Calculated properties

dehydrated amorphous SiO2 with strained, exposed Si sites and 1.4 free OH/nm², surface Si atom (bonded to 4 O, and to O of the adsorbate; 1.5 Å below the adsorbate-free surface's top heavy atom) beside intact adsorbed Si(OEt)4, at a coverage of 0.69/nm²
functional: PBEsol ΔSCF on r²SCAN+rVV10 geometries
remark: its lab check passed, but had no case like this; one small patch, and a learned potential made the glass; the surface is metastable, as it has a lower form; at best metastable, as a reacted form is lower
core-level Si 2p3/2 binding energy (from the vacuum level of the adsorbate-free surface, calibrated to one measured line): 109.16 eV
core-level Si 2p3/2 binding-energy shift (relative to the substrate's own line): 0.59 eV

scandium-doped Hf0.75Zr0.25O2, monoclinic P21/c polymorph, 12.5% cation-site substitution, 3.12% of O sites vacant as compensation, unstressed, disorder represented by a single Hf21Zr7Sc4O62 quasirandom cell
functional: r²SCAN+rVV10
monoclinic angle: 99.4 degrees
volume per cation site: 34.45 Å³

AlN, V_N-Li_Al associate, Q = -2, S = 1/2, point group ~Cs
functional: PBEsol on HSE06 geometries
net spin on all the Al atoms: 0.69 electrons
net spin on all the Li atoms: 0.02 electrons
net spin on all the N atoms: 0.28 electrons

reaction Ir(hfac)(CO)2(g) + 15/2 N2O(g) → Ir(s) + 5/2 CF2O(g) + 9/2 CO2(g) + 15/2 N2(g) + HF(g), hfac: hexafluoroacetylacetonate
functional: optB88-vdW//rev-vdW-DF2
remark: this method missed its lab check, putting depositions too far uphill
electronic reaction energy: -19.09 eV
reaction free energy with each gas at 1 bar (200 °C): -24.60 eV
reaction free energy with each gas at 1 bar (300 °C): -25.64 eV
reaction free energy with each gas at 1 bar (400 °C): -26.70 eV

hydroxylated wurtzite ZnO(0001), with 5.6 bridging OH per nm², surface O atom (bonded to Zn, and to Ta of the adsorbate; 0.6 Å above the adsorbate-free surface's top heavy atom) beside the adsorbed product of the step O-H* + Ta(NMe2)5 → O-Ta(NMe2)4* + HNMe2, coverage 0.92 per nm²
functional: r²SCAN ΔSCF on r²SCAN+rVV10 geometries
remark: its lab check passed, but had no case like this; the slab has an unscreened polarization field; the slab's own field lowers the top's lines by roughly 0.2 eV against the substrate's; the product may have lower forms
core-level O 1s binding energy (from the vacuum level of the adsorbate-free surface, calibrated to one measured line): 532.27 eV
core-level O 1s binding-energy shift (relative to the substrate's own line): -1.01 eV
initial-state part of the O 1s shift (relative to the substrate's own line): -0.91 eV

GaN(000-1):H, reaction AlCH3(g) + H* → AlH(CH3)* (insertion in a surface bond) at a surface N atom, θ(H) = 3/4, in-plane cell area 1.05 nm²
functional: transition-state theory on rev-vdW-DF2//r²SCAN+rVV10
remark: not checked against measurements
log10 of the rate constant of crossing the barrier in s⁻¹ (from the adsorbed state, 700 °C): 9.7
log10 of the rate constant of crossing the barrier in s⁻¹ (from the adsorbed state, 900 °C): 10.4
log10 of the rate constant of crossing the barrier in s⁻¹ (from the adsorbed state, 1100 °C): 10.9

amorphous indium gallium zinc oxide with an atomic ratio of In:Ga:Zn = 2:3:1, O atom (bonded to 3 In and 1 Ga; 3.38 Å from the defect) at interstitial H (charge -1; as a hydroxyl; nearest metals Ga at 2.5 Å, In at 2.7 Å, In at 2.8 Å, In at 3.0 Å and Ga at 3.0 Å)
functional: r²SCAN
remark: not checked against measurements; a learned potential made the glass; it may ionize in a larger cell; metals trap two of the electrons, and in HSE06 such forms are almost never as stable as charge +1; without the cell's charged background, about 0.2 eV higher per unit of positive charge; with the core hole its sign may differ
initial-state O 1s binding-energy shift (relative to its element's mean in the defect-free film): 0.47 eV
initial-state O 1s binding-energy shift (relative to the same atom without the defect): 0.00 eV

NH2/NH-terminated β-Si3N4(0001) (6.0 NH2/nm², 6.0 NH/nm²), etch step (*N)2(*NH)Si(SH) + HCl(g) → (*N)2(*NH)SiCl + H2S(g) (HCl replacing SH), computational cell spanning 1.50 nm² in the surface plane
functional: r²SCAN+rVV10
remark: this method missed its lab check on barriers; a higher saddle may lie on the way; a lower path may exist; the saddle may be that of another motion
transition-state energy (relative to the separated reactants): 1.23 eV
reverse barrier (from the adsorbed products): 1.87 eV

Pd2Si (space group #189), vacancy-mediated In diffusion, substituting for Pd, as a complex with a vacant Pd site
functional: RPBE on r²SCAN geometries
remark: not checked against measurements; activation energies built on it missed their lab check
migration barrier (within the (001) plane): 1.23 eV
upper bound on the migration barrier (in all three dimensions): 1.70 eV
top of the highest hop in which the guest moves (above the lowest guest-vacancy pair): 1.23 eV

Al(CH3)2 adsorbed on Al-terminated RuAl(100) precovered with 3.1 (Cp) per nm², 1.61 nm² cell
functional: optB88-vdW//rev-vdW-DF2
remark: the same calculation in rev-vdW-DF2 missed its lab check on clean surfaces; an adsorbed state may be short-lived; the clean surface's cell may differ in width; it binds differently on the clean surface
change in adsorption energy from the clean surface (positive if weaker): 0.10 eV

SiH3SiHSiH3 on Si-terminated Mo3Si(110) with 7.4 Br atoms per nm² preadsorbed, 1.35 nm² of surface per periodic cell
functional: RPBE//rev-vdW-DF2
remark: the same calculation in rev-vdW-DF2 missed its lab check on clean surfaces; the layer rearranges into a higher form than its reference, and a lower one may exist; an adsorbate has partly split
change in adsorption energy from the clean surface (positive if weaker): 3.43 eV

ordered Hf0.5Zr0.5O2 (space group #4), Fe_i, chemically ordered alloy
functional: HSE06
remark: a lower state may be missing; less sure for a partly filled d or f shell; a charge may not be stable; the host's gap may be too narrow; this method missed its lab check
transition level above valence band (+1/0): 4.50 eV
transition level below conduction band (+1/0): 1.24 eV
transition level above valence band (0/-1): 4.68 eV
transition level below conduction band (0/-1): 1.06 eV

Ga-Zn-O in the amorphous phase (Ga:Zn at. ratio 2:1), O atom (bonded to 2 Ga and 2 Zn; 3.80 Å from the defect) at an O vacancy (charge +2; the missing O was bonded to 2 Ga and 1 Zn; nearest metals Zn at 1.9 Å, Ga at 2.5 Å, Ga at 2.8 Å, Ga at 2.8 Å and Ga at 3.2 Å)
functional: r²SCAN
remark: not checked against measurements; a learned potential made the glass; without the cell's charged background, about 0.2 eV higher per unit of positive charge; with the core hole its sign may differ
initial-state O 1s binding-energy shift (relative to its element's mean in the defect-free film): 0.51 eV
initial-state O 1s binding-energy shift (relative to the same atom without the defect): 0.18 eV

In-Zn-O in the amorphous phase (In:Zn at. ratio 2:1), In atom (bonded to 5 O; 3.28 Å from the defect) at interstitial H (charge +1; as a hydroxyl; nearest metals Zn at 2.3 Å, Zn at 2.4 Å, In at 2.7 Å, Zn at 2.9 Å and In at 2.9 Å)
functional: HSE06 on r²SCAN geometries
remark: such values missed their lab check, which had only other elements; a learned potential made the glass
quadrupole coupling C_Q of ¹¹⁵In: 163 MHz

gaseous Ag(PH3), name: (phosphine)silver
functional: binary-encounter-Bethe (BEB) theory on G0W0 levels//ωB97X-D3(BJ)
remark: not checked against measurements
electron-impact ionization rate coefficient (Maxwellian electrons, kT = 2 eV): 2.2e-15 m³/s
electron-impact ionization rate coefficient (Maxwellian electrons, kT = 3 eV): 8.4e-15 m³/s
electron-impact ionization rate coefficient (Maxwellian electrons, kT = 5 eV): 3.1e-14 m³/s
electron-impact ionization rate coefficient (Maxwellian electrons, kT = 10 eV): 1.1e-13 m³/s

cleavage of the Si-Si linkage in the Si cluster model SiH3-SiH3 by H2O in aqueous solution, extra explicit H2O: 4, medium: pure water, mechanism: associative
functional: LC-ωPBE-D3(BJ)/SMD//B3LYP-D4
remark: this method missed its lab check
Gibbs energy of the reactant complex relative to the separated reactants (25 °C): 22.7 kJ/mol
Gibbs energy of the first intermediate relative to the separated reactants (adduct, 25 °C): 118.8 kJ/mol
Gibbs energy of the second transition state relative to the separated reactants (Si-Si breaks, 25 °C): 137.6 kJ/mol
Gibbs energy of the second intermediate relative to the separated reactants (with the bond broken and a new group on the center, 25 °C): 124.9 kJ/mol
Gibbs energy of the third transition state relative to the separated reactants (2 H transfers, 25 °C): 125.2 kJ/mol
Gibbs energy of the product complex relative to the separated reactants (25 °C): -42.8 kJ/mol

SiH3SiH2 on Ru(10-15) with 2.4 Me-amd nm⁻² preadsorbed, 1.69 nm² cell, Me-amd: N,N'-dimethylacetamidinate
functional: optB88-vdW//rev-vdW-DF2
remark: the same calculation in rev-vdW-DF2 missed its lab check on clean surfaces; an adsorbate has partly split; an adsorbed state may be short-lived; the clean surface was searched harder than the layer; the clean surface's cell may differ in width
change in adsorption energy from the clean surface (positive if weaker): 0.33 eV

In-Zn-O in the amorphous phase (In:Zn at. ratio 1:2), O atom (bonded to 2 In and 2 Zn; 3.09 Å from the defect) at an O vacancy (charge +2; the missing O was bonded to 4 Zn; nearest metals Zn at 2.0 Å, Zn at 2.1 Å, Zn at 2.3 Å, Zn at 2.5 Å and Zn at 3.5 Å)
functional: r²SCAN
remark: not checked against measurements; a learned potential made the glass; includes a lasting rearrangement of the glass; without the cell's charged background, about 0.2 eV higher per unit of positive charge; with the core hole its sign may differ
initial-state O 1s binding-energy shift (relative to its element's mean in the defect-free film): 0.14 eV
initial-state O 1s binding-energy shift (relative to the same atom without the defect): 0.05 eV

CaMgSi2O6 (amorphous), one Ar atom
functional: rev-vdW-DF2 on r²SCAN+rVV10 geometries
remark: not checked against measurements; a learned potential made the glass
solution energy at the lowest site (from the free gas, negative if bound, median over 5 cells): 0.78 eV

Ag (space group Fm-3m), interstitial C, most stable site, C next to 6 Ag, C taken from CH4 with release of H2
functional: RPBE on rescaled r²SCAN geometries
remark: the same calculation in r2SCAN missed its lab check on heats of solution
solution energy (without zero-point energy): 5.46 eV
solution energy (with zero-point energy from r2SCAN): 4.89 eV

monoclinic ZrO2 (space group P21/c), Ge on Zr's site next to Hf on Zr's site, charge +1, spin 1/2, about C1 symmetry, nucleus: Ge with 6 O at 1.85 to 2.15 Å, part of the defect, 2.88 Å from the atom with the most spin
functional: HSE06
remark: the isotropic part lacks core polarization
isotropic ⁷³Ge hyperfine coupling a: -0.45 MHz
axial ⁷³Ge hyperfine coupling b (A∥ = a + 2b): -0.10 MHz

CH2OH adsorbed on Rh(111) precovered with 2.5 Me-amd per nm², 1.57 nm² cell, Me-amd: N,N'-dimethylacetamidinate
functional: rev-vdW-DF2
remark: this method missed its lab check on clean surfaces; the clean surface's cell may differ in width
change in adsorption energy from the clean surface (positive if weaker): 0.02 eV

zincblende BAs, Ni_B, global-minimum configuration found for each charge state
functional: HSE06
remark: not checked against measurements
transition level above the valence band top at a hydrostatic volume change of -1.5% (-1/-2): 1.626 eV
transition level above the valence band top at a hydrostatic volume change of +1.5% (-1/-2): 1.638 eV
transition level above the valence band top at -1% strain under uniaxial stress along [110] in the most favourable orientation (-1/-2): 1.562 eV
transition level above the valence band top at +1% strain under uniaxial stress along [110] in the most favourable orientation (-1/-2): 1.630 eV

surface reaction SiCl4* → SiCl3* + Cl* over Si-terminated NbSi2(10-12) with a preadsorbed Cl density of 9.1 per nm², 1.53 nm² of surface per periodic cell
functional: harmonic transition-state theory on r²SCAN+rVV10//rev-vdW-DF2
remark: the same calculation in rev-vdW-DF2 missed its lab check on clean surfaces' barriers; the layer has a lower arrangement that the search missed; the barrier may be too high, as the path starts above the reactants' lowest state; the surface itself rearranges; counts from the reactant's rearranged layer; the top may be too high, as its layer is in a higher form than the reactant's; the search may have missed a lower arrangement of the layer; may include a further rebuilding of the surface; the barrier may be too low, as DFT didn't follow the whole path; may be too fast, as any rise to the separated fragments isn't counted
log10 of the reaction probability per collision from the gas (300 °C, if the layer doesn't block it): -20.3

parallel-stacked bilayer MgI2 (AbC AbC), registry given bottom first, anions in caps
functional: optB86b-vdW
remark: not checked against measurements; sensitive to the choice of valence shells
interlayer spacing between the facing atomic planes: 3.502 Å

Ga vacancy with added 2 H near the interface of Si3N4 on the polar faces of Al0.25Ga0.75N, depth 3.2 Å in Al0.25Ga0.75N from interface 1 between metal-polar (0001) Al0.25Ga0.75N and Si3N4
functional: HSE06
remark: one site in one model; this method missed its lab check
isotropic N-14 hyperfine coupling of the atom with the most spin (charge state +2): 29.2 MHz

In-Ga-O in the amorphous phase (In:Ga at. ratio 2:1), metal atom (of those within 4 Å) whose 1s level changes most at an O vacancy (charge +2)
functional: HSE06 ΔSCF on r²SCAN geometries
remark: not checked against measurements; a learned potential made the glass; some sites include a lasting rearrangement of the glass
scatter (1σ) of the core-level In 3d binding-energy shift (over 21 sites where that is In): 0.38 eV

aqueous-phase Ti–O bond scission in the TiO2 cluster model Ti(OH)3-OTi(OH)3 by CH3COOH, 3 additional explicit water molecules, 1 M etchant, pathway in which the metal first binds the incoming group
functional: ωB97M-V/C-PCM//B3LYP-D4
remark: this method missed its lab check; no saddle was found, so a constrained structure stands in for it; includes the metal's uptake of water; the metal may hold too few waters; forms with a further bridge, which can be much lower, were left out
Gibbs energy of the third transition state relative to the separated reactants (Ti-O breaks, 25 °C): 28.6 kJ/mol

crystalline InAlP2 (P-4m2) with 6.8×10²⁰ cm⁻³ of Cd impurities at 6.25% Al-site occupancy, atomically ordered alloy, neutral dopants on a regular lattice, r2SCAN cell of the dopant-free crystal
functional: r²SCAN
remark: not checked against measurements
change from spin-orbit coupling in the Fermi level's depth in the band (undoped host with as many holes in rigid bands): 0.025 eV

single F adatom on 1L-MoSe2
functional: r²SCAN+rVV10
distance to the nearest Se atom (at its lowest site): 1.98 Å
height above the clean surface's outermost atom (at its lowest site): 1.73 Å
Bader charge (at its lowest site): -0.59 e
magnitude of its Hirshfeld spin moment (at its lowest site): 0.26 μB

C substituting Si at the Σ3 (111)[1-10] symmetric tilt GB in Fm3̄m fluorite NiSi2, one solute per 0.88 nm² of boundary area
functional: RPBE
remark: not checked against measurements
segregation energy from its most stable form, off the lattice sites beside an empty Si site, in bulk NiSi2 (negative if bound) (most stable site): -0.18 eV

amorphous indium gallium zinc oxide with an atomic ratio of In:Ga:Zn = 2:1:3, 13 O atoms (those within 4 Å of the defect) at an O vacancy (charge +2; the missing O was bonded to 1 In, 1 Ga and 2 Zn; nearest metals Zn at 2.2 Å, Ga at 2.3 Å, Zn at 2.4 Å, In at 2.6 Å and Zn at 3.4 Å)
functional: r²SCAN
remark: not checked against measurements; a learned potential made the glass; without the cell's charged background, about 0.2 eV higher per unit of positive charge
mean initial-state O 1s binding-energy shift (relative to the same atoms without the defect): 0.29 eV